Relaxed structures from a DFT study of Ga on Si's site at the perfect 60° dislocation in Si (Fd-3m)

They can include metastable forms and reference structures, such as a clean host or a free molecule. Learned potentials proposed many of the starting structures, and made any amorphous part.

The defect in the dipole's cell (GaSi575, charge -1), relaxed in r2SCAN:
576
Lattice="18.2425 -18.9558 -1.0481 21.6862 18.9558 0.6063 0 0 15.3992" pbc="T T T"
Si 23.821 -0.401 -0.181
Si 25.954 0.46 -0.189
Si 17.627 -2.762 -0.062
Si 19.822 -16.201 0.008
Si 22.108 -15.402 0.021
Si 20.05 -6.722 0.05
Si 22.261 -5.924 0.047
Si 15.478 -3.598 0.006
Si 22.098 -3.558 -0.029
Si 24.302 -2.741 -0.014
Si 15.479 -15.434 0.065
Si 15.635 -13.083 0.133
Si 22.274 -13.033 0.07
Si 17.841 -12.251 0.087
Si 24.548 -12.269 0.111
Si 17.89 -9.892 0.106
Si 24.596 -9.874 0.107
Si 20.1 -9.086 0.081
Si 13.5 -6.834 0.144
Si 26.845 -6.644 0.117
Si 15.641 -5.951 0.086
Si 29.077 -3.293 0.137
Si 11.299 -3.18 0.141
Si 13.539 -9.152 0.174
Si 26.852 -9.071 0.165
Si 29.098 -5.752 0.175
Si 11.34 -9.883 0.341
Si 31.535 -2.637 0.34
Si 10.893 -0.932 0.33
Si 32.227 -0.327 0.441
Si 9.128 -6.143 0.481
Si 38.797 -0.425 0.511
Si 34.502 0.396 0.513
Si 6.913 -6.784 0.603
Si 9.144 -3.858 0.586
Si 34.946 2.731 0.726
Si 4.991 -2.747 0.755
Si 30.792 3.84 0.893
Si 33.023 6.768 0.878
Si 5.436 -0.411 0.968
Si 7.71 0.31 1.038
Si 1.146 0.412 0.973
Si 30.808 6.126 1
Si 29.045 0.912 1.145
Si 8.401 2.619 1.132
Si 28.596 9.866 1.14
Si 28.638 3.16 1.337
Si 10.843 3.289 1.341
Si 10.842 5.743 1.296
Si 26.437 6.817 1.336
Si 13.088 9.053 1.316
Si 26.397 9.135 1.307
Si 24.302 13.068 1.348
Si 17.676 5.912 1.432
Si 24.292 5.942 1.398
Si 13.096 6.63 1.362
Si 19.887 6.71 1.431
Si 19.835 9.073 1.4
Si 15.342 9.863 1.374
Si 22.046 9.879 1.376
Si 22.095 12.238 1.394
Si 15.387 12.26 1.366
Si 17.663 13.021 1.412
Si 24.458 15.419 1.417
Si 15.623 2.724 1.495
Si 22.308 2.748 1.543
Si 17.83 3.547 1.514
Si 24.455 3.591 1.479
Si 17.842 15.39 1.465
Si 20.124 16.187 1.478
Si 13.975 -0.458 1.673
Si 20.537 -0.412 1.728
Si 16.114 0.387 1.662
Si 22.714 0.406 1.734
Si 27.182 -0.294 1.752
Si 18.755 -15.4 1.945
Si 18.752 -3.569 1.882
Si 25.543 -3.494 1.94
Si 14.375 -2.809 1.925
Si 20.933 -2.761 1.871
Si 16.519 -16.238 1.968
Si 18.928 -13.039 2.001
Si 21.167 -12.238 1.996
Si 21.22 -9.869 2.005
Si 16.794 -9.099 2.036
Si 23.458 -9.079 2.022
Si 16.738 -6.745 2.012
Si 23.422 -6.698 1.984
Si 18.922 -5.929 1.967
Si 25.657 -5.881 2.02
Si 12.364 -3.908 2.045
Si 27.789 -2.609 2.004
Si 14.574 -12.264 2.067
Si 14.611 -9.927 2.095
Si 27.975 -9.919 2.11
Si 30.225 -6.615 2.129
Si 12.435 -6.191 2.122
Si 32.517 -5.878 2.242
Si 10.236 -9.164 2.305
Si 32.634 -3.49 2.277
Si 34.986 -2.763 2.345
Si 31.168 0.709 2.263
Si 10.23 -6.864 2.366
Si 35.498 -0.431 2.435
Si 8.126 -2.952 2.546
Si 37.768 0.38 2.454
Si 5.865 -5.964 2.551
Si 5.94 -3.637 2.647
Si 33.953 3.612 2.669
Si 10.847 -0.899 2.775
Si 31.748 2.934 2.76
Si 34.054 5.942 2.774
Si 2.191 -0.398 2.898
Si 4.479 0.405 2.936
Si 8.569 -0.67 2.958
Si 4.953 2.743 2.994
Si 29.715 6.827 2.975
Si 29.697 9.129 3.036
Si 7.3 3.466 3.059
Si 7.42 5.857 3.092
Si 27.549 6.047 3.242
Si 9.709 6.601 3.197
Si 11.964 9.905 3.219
Si 25.308 9.936 3.226
Si 12.15 2.623 3.322
Si 14.287 5.873 3.307
Si 16.521 6.692 3.345
Si 23.188 6.733 3.32
Si 16.481 9.073 3.308
Si 23.135 9.086 3.295
Si 18.72 9.859 3.326
Si 18.772 12.228 3.334
Si 25.345 12.261 3.259
Si 21.013 13.029 3.331
Si 25.556 2.798 3.417
Si 14.398 3.492 3.385
Si 21.173 3.558 3.447
Si 27.645 3.721 3.37
Si 21.005 5.917 3.363
Si 21.194 15.389 3.391
Si 23.437 16.22 3.372
Si 12.69 0.304 3.502
Si 18.991 2.748 3.461
Si 17.22 -0.425 3.629
Si 19.382 0.401 3.622
Si 23.926 -0.39 3.681
Si 26.095 0.489 3.682
Si 22.108 -3.553 3.814
Si 17.63 -2.769 3.795
Si 24.325 -2.739 3.836
Si 19.821 -16.197 3.859
Si 15.463 -15.433 3.901
Si 22.104 -15.394 3.87
Si 22.272 -13.028 3.919
Si 17.839 -12.252 3.935
Si 20.101 -9.085 3.929
Si 20.051 -6.719 3.896
Si 15.64 -5.958 3.941
Si 22.264 -5.921 3.896
Si 15.485 -3.603 3.851
Si 11.222 -3 3.856
Si 15.629 -13.079 3.972
Si 24.546 -12.265 3.958
Si 17.889 -9.892 3.954
Si 24.594 -9.872 3.956
Si 26.85 -9.073 4.015
Si 13.512 -6.874 4.049
Si 26.839 -6.647 3.97
Si 29.091 -5.76 4.03
Si 29.074 -3.309 3.979
Si 13.542 -9.184 4.053
Si 11.337 -9.907 4.197
Si 31.503 -2.642 4.189
Si 32.054 -0.304 4.207
Si 9.137 -6.098 4.319
Si 34.4 0.407 4.324
Si 6.923 -6.757 4.445
Si 9.137 -3.799 4.411
Si 38.804 -0.431 4.365
Si 5.019 -2.748 4.621
Si 34.92 2.732 4.56
Si 33.013 6.741 4.736
Si 1.133 0.418 4.816
Si 30.8 3.782 4.77
Si 5.538 -0.423 4.858
Si 30.799 6.08 4.862
Si 7.882 0.289 4.975
Si 8.434 2.626 4.993
Si 28.599 9.89 4.984
Si 10.848 5.749 5.15
Si 26.425 6.857 5.132
Si 26.394 9.168 5.128
Si 10.858 3.298 5.2
Si 24.294 5.946 5.238
Si 13.099 6.637 5.21
Si 13.087 9.064 5.165
Si 15.344 9.862 5.225
Si 22.048 9.878 5.228
Si 22.098 12.239 5.247
Si 15.388 12.256 5.224
Si 24.309 13.063 5.21
Si 15.613 2.721 5.342
Si 28.715 2.982 5.325
Si 24.445 3.593 5.326
Si 17.673 5.908 5.284
Si 19.886 6.706 5.285
Si 19.836 9.071 5.252
Si 17.664 13.016 5.262
Si 17.832 15.383 5.312
Si 24.478 15.418 5.28
Si 20.117 16.184 5.323
Si 22.3 2.753 5.384
Si 17.827 3.54 5.366
Si 13.844 -0.504 5.497
Si 16.011 0.374 5.498
Si 22.712 0.409 5.548
Si 20.549 -0.414 5.555
Si 18.757 -3.572 5.731
Si 20.938 -2.762 5.716
Si 27.243 -0.32 5.678
Si 16.504 -16.234 5.811
Si 18.747 -15.403 5.793
Si 21.164 -12.241 5.847
Si 23.418 -6.703 5.837
Si 18.93 -5.931 5.818
Si 12.292 -3.74 5.81
Si 25.539 -3.504 5.796
Si 14.377 -2.813 5.764
Si 18.924 -13.042 5.851
Si 14.592 -12.277 5.922
Si 21.217 -9.872 5.856
Si 16.8 -9.097 5.887
Si 23.456 -9.084 5.873
Si 16.747 -6.742 5.862
Si 12.387 -6.065 5.938
Si 25.653 -5.888 5.877
Si 27.791 -2.641 5.854
Si 14.628 -9.951 5.955
Si 27.975 -9.914 5.962
Si 30.224 -6.608 5.99
Si 10.239 -9.146 6.145
Si 32.515 -5.868 6.091
Si 32.633 -3.475 6.13
Si 10.221 -6.844 6.205
Si 34.984 -2.757 6.19
Si 35.458 -0.419 6.248
Si 31.367 0.653 6.226
Si 37.747 0.384 6.285
Si 5.882 -5.959 6.407
Si 8.188 -2.952 6.42
Si 29.088 0.882 6.41
Si 5.984 -3.629 6.512
Si 33.997 3.62 6.534
Si 31.81 2.935 6.635
Si 34.071 5.947 6.63
Si 2.171 -0.394 6.726
Si 4.44 0.417 6.745
Si 4.952 2.748 6.835
Si 29.707 6.848 6.815
Si 8.771 -0.727 6.916
Si 7.3 3.481 6.9
Si 7.419 5.867 6.938
Si 29.7 9.148 6.876
Si 9.709 6.607 7.046
Si 27.572 3.891 7.135
Si 27.501 6.173 7.059
Si 23.141 9.084 7.145
Si 11.964 9.91 7.071
Si 25.326 9.91 7.086
Si 25.362 12.247 7.115
Si 12.153 2.592 7.18
Si 25.554 2.8 7.25
Si 14.395 3.481 7.236
Si 14.284 5.865 7.156
Si 21.014 5.914 7.214
Si 16.517 6.687 7.195
Si 23.199 6.731 7.17
Si 16.479 9.068 7.159
Si 18.717 9.857 7.175
Si 18.769 12.225 7.185
Si 21.009 13.026 7.179
Si 21.187 15.386 7.234
Si 23.422 16.224 7.211
Si 18.997 2.747 7.311
Si 21.181 3.554 7.301
Si 17.222 -0.42 7.445
Si 12.753 0.278 7.425
Si 23.819 -0.402 7.514
Si 19.398 0.399 7.453
Si 25.954 0.457 7.5
Si 17.627 -2.763 7.638
Si 19.822 -16.201 7.707
Si 22.107 -15.402 7.72
Si 20.05 -6.723 7.75
Si 22.261 -5.925 7.75
Si 15.478 -3.598 7.706
Si 22.099 -3.559 7.659
Si 24.303 -2.741 7.683
Si 15.478 -15.434 7.765
Si 15.634 -13.083 7.833
Si 22.274 -13.033 7.77
Si 17.84 -12.251 7.787
Si 24.548 -12.269 7.811
Si 17.89 -9.892 7.805
Si 24.595 -9.874 7.808
Si 20.1 -9.086 7.781
Si 13.5 -6.834 7.844
Si 26.844 -6.644 7.825
Si 15.642 -5.951 7.786
Si 29.071 -3.292 7.839
Si 11.299 -3.18 7.842
Si 13.539 -9.152 7.873
Si 26.851 -9.071 7.868
Si 29.096 -5.751 7.895
Si 11.34 -9.882 8.041
Si 10.893 -0.932 8.03
Si 31.53 -2.638 8.061
Si 32.223 -0.328 8.148
Si 9.128 -6.143 8.181
Si 38.797 -0.425 8.208
Si 34.499 0.395 8.217
Si 6.913 -6.784 8.303
Si 9.144 -3.858 8.286
Si 34.945 2.731 8.427
Si 4.991 -2.747 8.454
Si 30.792 3.842 8.595
Si 33.023 6.768 8.578
Si 5.436 -0.412 8.667
Si 7.71 0.309 8.737
Si 1.146 0.412 8.67
Si 30.809 6.127 8.7
Si 8.401 2.619 8.832
Si 28.596 9.866 8.84
Si 29.037 0.91 8.858
Si 28.639 3.16 9.038
Si 10.843 3.289 9.04
Si 10.842 5.742 8.995
Si 26.437 6.817 9.037
Si 13.089 9.051 9.01
Si 26.397 9.135 9.007
Si 24.302 13.068 9.047
Si 17.676 5.912 9.132
Si 24.295 5.936 9.096
Si 13.097 6.629 9.055
Si 19.888 6.709 9.131
Si 19.835 9.073 9.1
Si 15.342 9.864 9.073
Si 22.047 9.878 9.075
Si 22.095 12.238 9.094
Si 15.386 12.261 9.076
Si 17.663 13.021 9.11
Si 24.459 15.419 9.116
Si 15.623 2.723 9.194
Si 22.31 2.747 9.242
Si 17.831 3.546 9.214
Si 24.459 3.583 9.176
Si 17.842 15.389 9.157
Si 20.124 16.187 9.169
Si 13.976 -0.459 9.373
Si 20.54 -0.413 9.426
Si 27.163 -0.295 9.435
Si 16.115 0.387 9.362
Si 22.717 0.404 9.434
Si 18.756 -15.4 9.644
Si 18.758 -3.568 9.58
Si 25.544 -3.485 9.627
Si 14.376 -2.809 9.626
Si 20.941 -2.762 9.569
Si 16.521 -16.239 9.667
Si 18.929 -13.039 9.7
Si 21.167 -12.238 9.695
Si 21.221 -9.869 9.705
Si 16.795 -9.099 9.736
Si 23.458 -9.078 9.723
Si 16.739 -6.745 9.711
Si 23.427 -6.697 9.686
Si 18.923 -5.929 9.667
Si 25.661 -5.876 9.729
Si 12.364 -3.908 9.746
Si 27.764 -2.585 9.689
Si 14.574 -12.263 9.766
Si 14.611 -9.927 9.794
Si 27.976 -9.922 9.812
Si 30.225 -6.635 9.845
Si 12.435 -6.191 9.822
Si 32.512 -5.873 9.946
Si 10.236 -9.164 10.004
Si 32.654 -3.482 9.994
Si 34.996 -2.765 10.037
Si 31.167 0.703 9.975
Si 10.23 -6.864 10.066
Si 35.505 -0.432 10.135
Si 8.125 -2.952 10.246
Si 37.771 0.38 10.151
Si 5.864 -5.964 10.251
Si 5.939 -3.637 10.347
Si 33.952 3.612 10.37
Si 10.847 -0.899 10.475
Si 31.748 2.931 10.46
Si 34.054 5.942 10.474
Si 2.19 -0.398 10.596
Si 4.478 0.405 10.635
Si 8.569 -0.67 10.658
Si 4.952 2.742 10.693
Si 29.715 6.827 10.676
Si 29.697 9.129 10.736
Si 7.299 3.464 10.758
Si 7.42 5.855 10.792
Si 27.549 6.046 10.942
Si 9.709 6.599 10.896
Si 11.969 9.896 10.911
Si 25.308 9.936 10.926
Si 12.15 2.623 11.021
Si 14.286 5.875 11.005
Si 16.521 6.692 11.044
Si 23.19 6.729 11.018
Si 16.48 9.073 11.008
Si 23.135 9.083 10.994
Si 18.719 9.86 11.024
Si 18.771 12.229 11.034
Si 25.344 12.262 10.958
Si 21.013 13.029 11.029
Si 25.557 2.792 11.119
Si 14.398 3.493 11.083
Si 21.176 3.558 11.147
Si 27.644 3.721 11.071
Si 21.006 5.916 11.062
Si 21.191 15.39 11.087
Si 23.434 16.22 11.07
Si 12.691 0.305 11.201
Si 18.993 2.747 11.161
Si 17.223 -0.425 11.329
Si 19.386 0.4 11.322
Si 23.928 -0.392 11.381
Si 26.095 0.485 11.383
Si 22.116 -3.551 11.514
Si 17.635 -2.768 11.494
Si 24.332 -2.74 11.536
Si 19.82 -16.199 11.558
Si 15.469 -15.429 11.6
Si 22.102 -15.397 11.57
Si 22.27 -13.032 11.619
Si 17.841 -12.251 11.634
Si 20.102 -9.084 11.629
Si 20.054 -6.718 11.596
Si 15.641 -5.958 11.641
Si 22.267 -5.92 11.596
Si 15.489 -3.603 11.551
Si 11.221 -3 11.555
Si 15.632 -13.076 11.671
Si 24.541 -12.271 11.657
Si 17.89 -9.89 11.654
Si 24.591 -9.881 11.655
Si 26.841 -9.079 11.715
Si 13.513 -6.874 11.748
Si 26.855 -6.661 11.67
Si 29.096 -5.775 11.73
Ga 29.095 -3.287 11.674
Si 13.543 -9.184 11.753
Si 11.337 -9.907 11.896
Si 31.531 -2.624 11.896
Si 32.092 -0.308 11.909
Si 9.136 -6.098 12.018
Si 34.415 0.419 12.025
Si 6.923 -6.757 12.144
Si 9.136 -3.799 12.11
Si 38.806 -0.431 12.064
Si 5.016 -2.748 12.32
Si 34.93 2.738 12.26
Si 33.013 6.741 12.436
Si 1.133 0.417 12.516
Si 30.8 3.782 12.469
Si 5.536 -0.423 12.557
Si 30.8 6.08 12.562
Si 7.88 0.289 12.675
Si 8.433 2.625 12.692
Si 28.599 9.89 12.684
Si 10.848 5.748 12.849
Si 26.424 6.857 12.831
Si 26.393 9.168 12.827
Si 10.858 3.298 12.899
Si 24.295 5.944 12.939
Si 13.099 6.636 12.91
Si 13.087 9.06 12.865
Si 15.342 9.863 12.925
Si 22.047 9.878 12.927
Si 22.097 12.239 12.946
Si 15.389 12.256 12.923
Si 24.307 13.064 12.909
Si 15.613 2.724 13.042
Si 28.716 2.978 13.024
Si 24.447 3.591 13.028
Si 17.673 5.908 12.984
Si 19.886 6.707 12.984
Si 19.835 9.072 12.951
Si 17.664 13.017 12.962
Si 17.836 15.384 13.011
Si 24.474 15.418 12.98
Si 20.118 16.183 13.022
Si 22.301 2.753 13.085
Si 17.827 3.54 13.065
Si 13.844 -0.504 13.196
Si 16.011 0.375 13.197
Si 22.716 0.41 13.249
Si 20.552 -0.414 13.257
Si 18.762 -3.571 13.432
Si 20.944 -2.762 13.417
Si 27.229 -0.325 13.396
Si 16.506 -16.234 13.511
Si 18.749 -15.403 13.493
Si 21.164 -12.241 13.547
Si 23.423 -6.702 13.535
Si 18.931 -5.93 13.517
Si 12.293 -3.74 13.509
Si 25.541 -3.497 13.509
Si 14.379 -2.812 13.463
Si 18.924 -13.042 13.551
Si 14.592 -12.277 13.622
Si 21.218 -9.872 13.556
Si 16.801 -9.096 13.586
Si 23.456 -9.083 13.571
Si 16.748 -6.742 13.562
Si 12.387 -6.065 13.638
Si 25.658 -5.885 13.567
Si 27.77 -2.628 13.571
Si 14.629 -9.951 13.654
Si 27.976 -9.917 13.658
Si 30.224 -6.626 13.672
Si 10.239 -9.146 13.844
Si 32.512 -5.864 13.787
Si 32.659 -3.467 13.814
Si 10.221 -6.844 13.905
Si 34.996 -2.759 13.897
Si 35.466 -0.419 13.946
Si 31.372 0.65 13.916
Si 37.752 0.384 13.986
Si 5.882 -5.959 14.107
Si 8.187 -2.951 14.119
Si 29.088 0.873 14.097
Si 5.983 -3.628 14.211
Si 33.997 3.621 14.233
Si 31.81 2.932 14.333
Si 34.072 5.947 14.329
Si 2.169 -0.394 14.427
Si 4.439 0.417 14.446
Si 4.952 2.747 14.535
Si 29.707 6.847 14.514
Si 8.77 -0.727 14.615
Si 7.299 3.479 14.6
Si 7.419 5.866 14.637
Si 29.7 9.147 14.576
Si 9.708 6.606 14.746
Si 27.571 3.89 14.833
Si 27.502 6.172 14.758
Si 23.141 9.085 14.845
Si 11.968 9.903 14.777
Si 25.325 9.911 14.786
Si 25.362 12.248 14.814
Si 12.152 2.592 14.88
Si 14.394 3.483 14.937
Si 14.283 5.868 14.857
Si 21.014 5.915 14.913
Si 16.516 6.688 14.895
Si 23.198 6.732 14.869
Si 16.478 9.068 14.858
Si 18.716 9.858 14.875
Si 18.768 12.226 14.885
Si 21.008 13.026 14.88
Si 21.183 15.387 14.936
Si 23.42 16.224 14.913
Si 18.996 2.747 15.011
Si 25.552 2.804 14.96
Si 21.18 3.555 15
Si 17.221 -0.42 15.145
Si 12.753 0.278 15.125
Si 19.397 0.399 15.152
